First-principles data

| crystal | case | method | remark | result |
|---|---|---|---|---|
| clean (110) surface of tungsten | reaction [C6H12BO2]* + MoCl5 → Cl* + [C6H12BO2]MoCl4* at a full inhibitor layer of pinacolborane (bound by HBpin → BC6H12O2* + ½ H2; 2.7 per nm²), 10 Pa gas pressure, 1.48 nm² cell | transition-state theory on rev-vdW-DF2//r2SCAN+rVV10 | not checked against measurements; each molecule is taken to wait as the bound ion; from a constrained structure, not a true saddle; the adsorbed precursor is ionized, so this holds only at about one per cell; the top may be a constrained point on the way into the layer; the top may be too high; with estimated vibrations | log10 of the rate constant from the adsorbed state in s⁻¹ at 400 °C -4.4 |
| SiO₂(101) (α-cristobalite, NH₂ coverage 4.9 nm⁻²) | reaction Mo(CO)6 → Mo(CO)5* + CO, 10 Pa gas pressure, 1.63 nm² cell | transition-state theory on HSE06-D3(BJ)//r2SCAN+rVV10 | r2SCAN+rVV10 missed its lab check on sticking probabilities; the slab has a lower form; the surface is metastable, as it has a lower form | log10 of the net rate per site in s⁻¹ at 150 °C, ignoring competing reactions -7.7; log10 of the net rate per site in s⁻¹ at 250 °C, ignoring competing reactions -6.2; log10 of the net rate per site in s⁻¹ at 350 °C, ignoring competing reactions -5.2; log10 of the net rate per site in s⁻¹ at 450 °C, ignoring competing reactions -4.5 |
| clean (0001) surface of ruthenium | reaction Ni(dmap)2 → C10H23N2NiO2* + H* (by C-H scission; Ni(dmap)2 = bis(1-dimethylamino-2-propoxo)nickel), 1.57 nm² supercell | rev-vdW-DF2//r2SCAN+rVV10 | r2SCAN+rVV10 missed its lab check on barriers; its electronic state is in doubt; the adsorbed molecule has a nearly broken bond | Ea from the adsorbed state 0.46 eV |
| bare TiN(100) | Mo(CO)6 adsorbed on a full inhibitor layer of butyltrihydroxysilane (bound by Si(nBu)(OH)3 → SiC4H11O3* + ½ H2; 5.6 per nm²), 1.78 nm² cell | transition-state theory on optB88-vdW//r2SCAN+rVV10 | not checked against measurements; with estimated vibrations | log10 of the rate coefficient for molecular desorption in s⁻¹ at 150 °C 12.6 |
| amorphous HfO2 with 6.7 OH per nm² | reaction OH* + toluidine → C7H8N* + H2O (toluidine = p-toluidine), 1.19 nm² cell, gas at 10 Pa | transition-state theory on optB88-vdW//r2SCAN+rVV10 | not checked against measurements; one patch of a glass that a learned potential made | lg(k_des/s⁻¹) for gaseous product desorption, T = 250 °C 8.6 |
| clean (111) surface of copper | bis(2,4-dimethylpentadienyl)ruthenium adsorbed on a full inhibitor layer of butanethiol (bound by BuSH → C4H9S* + ½ H2; 6.1 per nm²), less one molecule per cell,, 1.48 nm² supercell | optB88-vdW//r2SCAN+rVV10 | not checked against measurements | energy of molecular adsorption, with negative values meaning bound -0.83 eV |